DFT results

Formula, System, Method, Remark, Share of the named motion in the band [%]
germanium (100)-(2×1) surface with one SH group and one hydrogen atom per dimer and the groups lined up on one side of the row, "band of the torsion of CH3 bonded to N (mixed with the skeletal bend at Hf bonded to three N and S; 2 modes per cell) at the reacting site after the step S-H* + Hf(NMe2)4 → S-Hf(NMe2)3* + HNMe2, in-plane cell area of 1.3 nm²", r²SCAN+rVV10, the product may have lower forms, 43
silicon (100)-(2×1) surface with one NH₂ group and one hydrogen atom per dimer and the groups lined up on one side of the row, "band of the wag of NH2 bonded to Si (2 modes per cell) at the reacting site after the step N-H* + HfCl4 → N-HfCl3* + HCl, in-plane cell area of 1.2 nm²", r²SCAN+rVV10, the product may have lower forms, 78
OH-terminated α-cristobalite SiO₂(101) with 4.9 single Si-OH groups per nm², "band of the skeletal bend at CH bonded to two C and Ru (2 modes per cell) at the reacting site before the step O-Ru(C5H5)(CO)2* + H2O → O-Ru(OH)(CO)2* + CpH (earlier: RuCpEt(CO)2 binds at O-H and loses Et as C2H6), in-plane cell area of 1.6 nm²", r²SCAN+rVV10, -, 59
OH-terminated monoclinic HfO₂(001) (7.6 bridging OH nm⁻²), "band of the bend of OH bonded to three Hf (mixed with the bend of OH bonded to two Hf; antisymmetric Hf-O stretch of O bonded to three Hf; the lower in wavenumber of 2 such; one mode per cell) at the reacting site after the step O-H* + HfCl4 → O-HfCl3* + HCl, in-plane cell area of 1.1 nm²", r²SCAN+rVV10, "the product may have lower forms; less sure, as it couples to atoms that were held", 26